| crystal | space group | experimental value | functional | E$_f$ [eV per atom] |
|---|---|---|---|---|
| hafnium silicate | R$\bar{3}$m, no. 166 | HfSiO4 (hafnon (zircon structure), I41/amd): formation enthalpy -2050.6 kJ/mol, or -3.5422 eV/atom (298 K, drop solution calorimetry) | DFT-r2SCAN | -2.70 |